Crystal  Symmetry  Functional  Remark  Result  experimental value
Cd2STe  R3m  r²SCAN  -  density 5.287 g/cm³; mean distance to the nearest neighbour 2.640 Å; lattice constant a 4.400 Å; lattice constant c 64.83 Å; mean distance from the Cd site to its 4 nearest neighbours 2.703 Å  -
CuPt4Ti  F-43m  PBEsol  -  density 15.45 g/cm³; mean distance to the nearest neighbour 2.712 Å; lattice constant a 7.264 Å; mean distance from the Pt site to its 6 nearest neighbours 2.568 Å  -
AuLa  R-3m  PBEsol  -  density 9.769 g/cm³; mean distance to the nearest neighbour 3.068 Å; lattice constant a 4.139 Å; lattice constant c 11.54 Å; shortest distance from Au to another atom 3.068 Å  -
LaSe5  Cmcm  r²SCAN+D3(BJ)  -  density 5.112 g/cm³; mean distance to the nearest neighbour 2.657 Å; lattice constant a 4.061 Å; lattice constant b 15.73 Å; lattice constant c 10.86 Å; mean distance from the La site to its 8 nearest neighbours 3.045 Å  -
TiY3Ca2O8  Cm  r²SCAN  -  density 4.694 g/cm³; mean distance to the nearest neighbour 2.173 Å; lattice constant a 10.69 Å; lattice constant b 3.237 Å; lattice constant c 10.69 Å; β of the conventional cell 90.88 °  -
Sn5SiC4  R3m  r²SCAN+rVV10  -  density 6.510 g/cm³; mean distance to the nearest neighbour 2.207 Å; lattice constant a 3.117 Å; lattice constant c 60.92 Å; mean distance from the Sn site to its first shell of neighbours 3.081 Å  -
SnIn2Hf5  I4/mmm  r²SCAN  -  density 12.02 g/cm³; mean distance to the nearest neighbour 3.093 Å; lattice constant a 4.374 Å; lattice constant c 17.92 Å; mean distance from the Hf site to its 12 nearest neighbours 3.116 Å  -
AlTl2F6  C2/m  PBEsol  -  density 6.730 g/cm³; mean distance to the nearest neighbour 1.945 Å; lattice constant a 7.037 Å; lattice constant b 7.409 Å; lattice constant c 5.712 Å; β of the conventional cell 114.4 °  -
NiO  I4/mmm  r²SCAN  not the ground state  density 6.748 g/cm³; mean distance to the nearest neighbour 2.094 Å; lattice constant a 2.961 Å; lattice constant c 4.192 Å; mean distance from the Ni site to its 4 nearest neighbours 2.094 Å  NiO (bunsenite, Fm-3m): density 6.898 g/cm³ (mineral, specific gravity)
TaNa2Br6  Fm-3m  r²SCAN  -  density 4.263 g/cm³; mean distance to the nearest neighbour 2.796 Å; lattice constant a 10.32 Å; mean distance from the Na site to its 12 nearest neighbours 3.651 Å  -
AlMo5Ti4  P4/mmm  PBEsol  -  density 7.604 g/cm³; mean distance to the nearest neighbour 2.700 Å; lattice constant a 3.212 Å; lattice constant c 14.78 Å; mean distance from the Mo site to its 8 nearest neighbours 2.710 Å  -
Pt3V2  Cmcm  r²SCAN  -  density 15.96 g/cm³; mean distance to the nearest neighbour 2.644 Å; lattice constant a 13.65 Å; lattice constant b 4.762 Å; lattice constant c 4.401 Å; mean distance from the Pt site to its 12 nearest neighbours 2.728 Å  -